DFT results

formula & symmetry & functional & remark & result \\
\hline
Co₅Nb & F4̄3m, no. 216 & r2SCAN & - & wavelength of the reflectance dip 490 nm; dip reflectivity R_dip 53 % \\
Al₃Ru₉B₈ & P6̄2m, no. 189 & r2SCAN & - & ħω_p (intraband, unscreened) 3.25 eV; minimum principal-axis bare plasma energy ħω_p,min 1.48 eV; total solar absorptance of an opaque surface 50 %; luminous transmittance T_lum for a 10 nm thin film 24 %; spectral width of the indefinite-permittivity range 0.56 eV; average interband ε₂ between 800 and 2500 nm 16 \\
Mg3Co2O7 & Cmc21 & r²SCAN+U & - & ⟨V_Bader⟩(Mg) 4.6 Å³; ⟨V_Bader⟩(Co) 6.7 Å³; ⟨V_Bader⟩(O) 11.8 Å³ \\
Tl₃Tb₅ & I4/mcm, no. 140 & r2SCAN & - & DOS at EF 0.61 per eV per atom \\
BiSnHf & P4/nmm, no. 129 & r²SCAN+rVV10 & - & occupation n_5d per Hf atom 3.1; mean energy of the filled hafnium 5d states measured from the Fermi level -1.95 eV; occupation n_5s per Sn atom 1.3; mean energy of the filled tin 5s states measured from the Fermi level -7.68 eV; occupation n_5p per Sn atom 2.7; occupation n_6s per Bi atom 1.7 \\
Mo₂Gd₂C₃ & C2/m, no. 12 & r2SCAN & - & real part of the relative permittivity at 633 nm 1.2; absorptive part ε2 of the complex permittivity for 633 nm light 15 \\
IrWTi₄ & P3̄m1, no. 164 & r2SCAN & - & color coordinate L* 80; color coordinate a* 2; CIELAB b* 2; CIE 1976 a,b chroma 2 \\
BaLa7Mn8O24 & Pm-3m & r²SCAN+U & - & ⟨V_Bader⟩(Ba) 20.4 Å³; ⟨V_Bader⟩(La) 17.7 Å³; ⟨V_Bader⟩(Mn) 7.0 Å³; ⟨V_Bader⟩(O) 11.5 Å³ \\
Ag₂ZrFr₂Po₄ & C222, no. 21 & r²SCAN+rVV10 & - & principal EFG component Vzz at the Po site 31.6 ×10²¹ V/m²; Po-site field-gradient asymmetry parameter 0.89 \\
Sr3Co2CmO8 & Cm & r²SCAN+U & - & occupation n_2p per O atom 5.1; mean energy of the filled oxygen 2p states measured from the Fermi level -2.58 eV \\
BiAgY₂O₆ & R3, no. 146 & r2SCAN & - & electron DOS effective mass 0.54 m₀; Nc at 300 K 1e+19 cm⁻³; CB1–CB2 separation 3.44 eV; hole mass 7.6 m₀; hole DOS effective mass 13 m₀; effective density of states in the valence band at 300 K 1.2e+21 cm⁻³ \\
ZrHf₂Sc & Imm2, no. 44 & r2SCAN & metallic, and in good metals electrons carry most of the heat & K/G 1.62; longitudinal sound velocity 4.35 km s⁻¹; shear wave velocity 2.53 km s⁻¹; mean sound velocity vm 2.80 km s⁻¹; Debye temperature θD 294 K; theoretical minimum κL 0.65 W/mK \\
TiAgS₂ & R3̄m, no. 166 & r2SCAN & - & principal EFG component Vzz at the S site 5.06 ×10²¹ V/m²; S-site field-gradient asymmetry parameter 0.00; S quadrupolar coupling constant CQ (absolute value) 8.49 MHz; highest zero-field quadrupole resonance frequency of the S nuclei 4.24 MHz \\
Sn₄Mg₂Ba & Immm, no. 71 & r2SCAN & - & mean atoms-in-molecules (AIM) charge on Ba 1.28 e; mean atoms-in-molecules (AIM) charge on Mg 1.49 e; mean atoms-in-molecules (AIM) charge on Sn -1.07 e \\
Rb2TaI2Br4 & Fmmm & HSE06 & - & computed band gap 1.20 eV \\
Sr2CaLaTe4 & P2/m & r²SCAN+rVV10 & - & maximum ρλ over the transport axes 42.4 ×10⁻¹⁶ Ω m² \\
SrB₄O₆F₂ & P1̄, no. 2 & r²SCAN shifted to the HSE06 gap & - & zero-frequency electronic refractive index 1.49; high-frequency dielectric constant ε∞ 2.22; RI at 589 nm 1.50; birefringence Δn at long wavelengths 0.076; birefringence (λ = 589 nm) 0.078; V-number 94 \\
Y₂H₄S & R3̄m, no. 166 & r²SCAN shifted to the HSE06 gap & - & zero-frequency electronic refractive index 2.56; high-frequency dielectric constant ε∞ 6.56; RI at 589 nm 2.99; birefringence Δn at long wavelengths 0.178; birefringence (λ = 589 nm) 0.576; threshold energy for direct absorption of 1 per micrometer 2.11 eV \\
Ga₃Cu & P4/mmm, no. 123 & r2SCAN & - & Im ε_inter at ħω = 3 eV 7.5; Im ε_inter at ħω = 5 eV 3.2 \\
Ga₁₁CuLa & C2/m, no. 12 & r2SCAN & - & real part of the relative permittivity at 633 nm -34; absorptive part ε2 of the complex permittivity for 633 nm light 34 \\
Zn₆CuPt₂ & C2/m, no. 12 & r2SCAN & - & elastic constant C46 7.7 GPa \\
CuAu5Si & P4/mmm & r2SCAN & - & ⟨V_Bader⟩(Cu) 11.8 Å³; ⟨V_Bader⟩(Au) 19.1 Å³; ⟨V_Bader⟩(Si) 10.3 Å³ \\
C₁₂H₉ClFNO₃ & P1̄, no. 2 & r²SCAN+rVV10 & - & minimum H–O interatomic distance 1.02 Å; minimum C–H interatomic distance 1.08 Å; minimum C–O interatomic distance 1.22 Å; minimum C–F interatomic distance 1.33 Å; minimum C–N interatomic distance 1.34 Å; first-neighbor distance r(C–C) 1.37 Å \\
NiAg₂PO₄ & Pmn2₁, no. 31 & r²SCAN+U & - & minimum P–O interatomic distance 1.54 Å; minimum Ni–O interatomic distance 1.94 Å; minimum Ag–O interatomic distance 2.40 Å \\